Simulation summary

compound; symmetry; case; method; remark; isotropic HFCC of ⁸⁹Y [MHz]; anisotropic ⁸⁹Y hyperfine parameter b (A∥ = a + 2b) [MHz]
α-Al2O3; -; complex of substitutional Hf on the Al site and substitutional Y on the Al site, charge 0, spin 1/2, about C3 symmetry, nucleus: Y with 6 O at 2.09 to 2.28 Å, part of the defect, 2.82 Å from the atom with the most spin; r2SCAN on HSE06 geometries; "hardly checked against measurements for such a metal; the orbital term is left out, and may be large; the isotropic part lacks core polarization"; -12.4; -0.88
cubic Y2O3; Ia-3; Zn on Y's site, charge +2, spin 3/2, on the Y site with 6 O at a mean 2.28 Å, about C3 symmetry, nucleus: Y with 6 O at 2.21 to 2.36 Å, 2.31 Å from the atom with the most spin, mean of 3 alike; r2SCAN on HSE06 geometries; "a lower, rearranged state exists; the ground state is unsure; the isotropic part lacks core polarization"; 2.32; -0.07
ZrHfO4; Pc; complex of substitutional Al on the Hf site and substitutional Y on the Zr site, polar orthorhombic phase, Hf and Zr in alternate (001) planes, charge -1, spin 1/2, about C1 symmetry, nucleus: Y with 7 O at 2.13 to 2.45 Å, part of the defect, 2.45 Å from the atom with the most spin; r2SCAN on HSE06 geometries; "this charge is never the stable one; the isotropic part lacks core polarization"; 0.94; -0.49
HfSiO4; I41/amd; complex of substitutional P on the Si site and substitutional Y on the Hf site, charge +1, spin 1/2, about Cs symmetry, nucleus: Y with 8 O at 2.19 to 2.48 Å, part of the defect, 2.48 Å from the atom with the most spin; HSE06; the isotropic part lacks core polarization; 2.53; 0.04